formula  case  theory  remark  result
amorphous SiO$_2$ with 4.1 OH/nm²  reaction O-H* + Mo(NtBu)2(NMe2)2 → O-Mo(NtBu)2(NMe2)* + HNMe2 (Mo(NtBu)2(NMe2)2 = bis(tert-butylimido)bis(dimethylamido)molybdenum), 1.45 nm² cell, gas at 10 Pa  transition-state theory on r2SCAN+rVV10  this method missed its lab check on sticking probabilities; an upper limit; no saddle was found; one patch of a glass that a learned potential made; the slab has a lower form  log10 of the net rate per site in s⁻¹ at 150 °C, for this reaction in the absence of competing ones 4.2; log10 of the net rate per site in s⁻¹ at 250 °C, for this reaction in the absence of competing ones 4.1; log10 of the net rate per site in s⁻¹ at 350 °C, for this reaction in the absence of competing ones 4.1; log10 of the net rate per site in s⁻¹ at 450 °C, for this reaction in the absence of competing ones 4.0
amorphous Si$_3$N$_4$ surface with 4.3 NH$_2$ nm⁻² and 4.3 NH nm⁻²  reaction [C5HF6O2]* + HfCp(NMe2)3 → NMe2* + [C5HF6O2]Hf(C5H5)(NMe2)2 (HfCp(NMe2)3 = (cyclopentadienyl)tris(dimethylamido)hafnium) at a full inhibitor layer of hexafluoroacetylacetone (enol) (bound by Hhfac + NH2* → C5HO2F6* + NH3; 1.7 per nm²), 1.16 nm² cell, gas at 10 Pa  transition-state theory on rev-vdW-DF2//r2SCAN+rVV10  not checked against measurements; a higher saddle may lie on the way; its edge-sharing tetrahedra may be unusually reactive; one patch of a glass that a learned potential made; the slab has a lower form; with estimated vibrations  log10 of the net rate per site in s⁻¹ at 150 °C, for this reaction in the absence of competing ones -34.1; log10 of the net rate per site in s⁻¹ at 250 °C, for this reaction in the absence of competing ones -28.4; log10 of the net rate per site in s⁻¹ at 350 °C, for this reaction in the absence of competing ones -24.5
clean tungsten (110) surface  reaction Hf(OtBu)4 → Hf(OtBu)3* + OtBu* (Hf(OtBu)4 = tetrakis(tert-butoxo)hafnium) at a full inhibitor layer of bis(dimethylamino)dimethylsilane (bound by SiMe2(NMe2)2 → SiC4H12N* + C2H6N*; 1.3 per nm²), 1.48 nm² cell, gas at 10 Pa  transition-state theory on r2SCAN+rVV10  not checked against measurements; from a constrained structure, not a true saddle; the final products' energy is unknown; the inhibitors move aside, over an unknown barrier; with estimated vibrations  log10 of the net rate per site in s⁻¹ at 150 °C, for this reaction in the absence of competing ones -34.2; log10 of the net rate per site in s⁻¹ at 250 °C, for this reaction in the absence of competing ones -29.0; log10 of the net rate per site in s⁻¹ at 350 °C, for this reaction in the absence of competing ones -25.5